4H-SiC (space group P63mc), interstitial C next to interstitial O, 4H polytype, charge +1, spin 1/2, about Cs symmetry, nucleus: C with 1 O at 1.46 Å, 1 C at 1.48 Å and 2 Si at 1.86 Å, 1.48 Å from the atom with the most spin by r2SCAN on HSE06 geometries (remark: in a test radical the isotropic part was over 25% off the all-electron value) → ¹³C Fermi contact term a -18.3 MHz, dipolar part of the ¹³C hyperfine interaction, (A∥ − A_iso)/2 3.91 MHz